DFT results

Compound, System, Method, Remark, ⁶⁷Zn NMR quadrupolar coupling parameter C_Q [MHz]
amorphous InGaZnO4 (a-InGaZnO4), "Zn atom (bonded to 4 O at 1.91 to 2.24 Å), quenched sample no. 2, free of defects", r2SCAN with semicore states, such values missed their lab check; a learned potential made the glass, 32.2